{"formula": "Zn2Mg2OTe3", "sg": "Cm, No. 8", "xc": "PBEsol", "softest optical mode frequency at q = 0 (negative if unstable) [cm⁻¹]": -154.5}